Simulation summary

(01-12)-oriented Sc14LiNa6As7S14 surface [R-3] by r2SCAN+rVV10 → surface energy γ 0.95 J/m2